Formula  Symmetry  Functional  Plasma frequency [eV]  Rms Fermi velocity [×10⁵ m/s]  Resistivity times mean free path [×10⁻¹⁶ Ω m²]  Lowest plasma frequency [eV]  Highest plasma frequency [eV]  Resistivity times mean free path along best axis [×10⁻¹⁶ Ω m²]
Cu3Pd4Fe2  C2/m, #12  r2SCAN meta-GGA  5.29  5.81  12.9  4.77  5.90  10.8
RhNiFe2  Cmmm, #65  r2SCAN meta-GGA  5.92  4.70  8.60  5.81  6.11  8.39